{"formula": "Si4Ge3Sn", "sg": "P3m1", "case": "As substituting for Ge (site 1 of 3), 1 in 12", "xc": "MACE-MPA-0 (machine-learned potential)", "substitution energy [eV]": 0.0}